With r2SCAN+rVV10, we obtain for orthorhombic BiPd₂Sr (space group Pmmn, No. 59) a volume of 23.9 Å³/atom.

With r²SCAN, we obtain for monoclinic Mn₂SiO₅ (space group C2/c, No. 15) a bulk modulus of 169 GPa.

Calculations on Ir2MnGa (space group R-3m) with r²SCAN yield a calculated band gap of 0.00 eV.

Calculations on Li22Mg5Mn4N18 (space group P1) with r2SCANh yield a calculated band gap of 0.61 eV.

With r²SCAN, we obtain for tetragonal MoWB(211) (space group P4/mbm, No. 127) a work function of 4.75 eV.

With r2SCAN+U, we obtain for monoclinic TiCrPt₂O₆ (space group Pm, No. 6) a formation energy of -1.83 eV/atom.

Calculations on orthorhombic In₃YO₃ (space group Cmc2₁, No. 36) with r²SCAN yield a volume of 18.5 Å³/atom.

With r²SCAN, we obtain for BaYGe2 (space group Cmcm) a volume of 28.2 Å³/atom.

With spin-polarised G₀W₀@HSE06 (with PBEsol+U's spin-orbit coupling added), we obtain for Cu2O3 (space group R-3c) a splitting of the conduction edge between the spins by G0W0 from HSE06 with spin-orbit coupling of 0.00 eV, a band gap by G0W0 from HSE06 with spin-orbit coupling of 2.26 eV and a margin from the conduction edge up to the lowest empty d level by G0W0 from HSE06 with spin-orbit coupling of 0.00 eV.

With r2SCAN+U+rVV10, we obtain for monoclinic CuAgK₂F₆ (space group P2₁/c, No. 14) a volume of 14.4 Å³/atom.

With r²SCAN, we obtain for Hf4Ni5Sn4 (space group P-43m) a volume of 17.6 Å³/atom.

Calculations on monoclinic C₅H₄ (space group P2₁/m, No. 11) with r2SCAN+rVV10 yield a formation energy of -0.08 eV/atom.

With r2SCAN+rVV10, we obtain for triclinic Ag₂Cu₄O₇Se (space group P1̄, No. 2) a density of 6.40 g/cm³ and a cohesive energy of 3.93 eV/atom.

With r²SCAN, we obtain for orthorhombic SnInV₆(010) (space group Amm2, No. 38) a work function of 3.89 eV.

Calculations on ZnFeO2 (space group Pmc21) with G₀W₀@HSE06 yield a least direct gap within one spin by G0W0 from HSE06 of 1.37 eV, a splitting of the conduction edge between the spins by G0W0 from HSE06 of 0.00 eV, a band gap by G0W0 from HSE06 of 1.37 eV and a splitting of the valence edge between the spins by G0W0 from HSE06 of 0.00 eV.

With HSE, we obtain for tetragonal Ag₂Cs₁₂S₅ (space group I4/mmm, No. 139) a calculated least direct gap of 1.51 eV and a calculated band gap with spin-orbit coupling of 1.51 eV.

With r²SCAN, we obtain for Ti2MoN4 (space group Cmmm) a formation energy of -1.14 eV/atom.

Calculations on monoclinic TaBF₈ (space group C2/m, No. 12) with r²SCAN yield a formation energy of -3.25 eV/atom.

Calculations on monoclinic Fe₉O₁₄ (space group P2₁/c, No. 14) (double counting: following, bands: pbesol, kelvin: 600) with PBEsol+DMFT at 600 K, paramagnetic yield a gap of the paramagnet by DMFT of 0.7 eV, a paramagnet's largest lasting local moment along one axis by DMFT of 4.71 μB and a largest instantaneous local moment along one axis by DMFT of 4.73 μB.

With r2SCAN+U+rVV10, we obtain for BiTi2O5 (space group P-1) a formation energy of -2.75 eV/atom.

Calculations on orthorhombic Bi₃Sn₂Sc (space group Pbam, No. 55) with r2SCAN+rVV10 yield a formation energy of -0.21 eV/atom.

With r2SCAN+rVV10, we obtain for hexagonal BaTiB₂O₆ (space group P6₃/m, No. 176) a calculated band gap of 2.86 eV.

With r²SCAN, we obtain for monoclinic Ti₃Mg₂ (space group C2/m, No. 12) (nonmagnetic calculation) a calculated band gap of 0.00 eV.

With r²SCAN, we obtain for Mg2B2O5 (space group P-1) a formation energy of -2.86 eV/atom.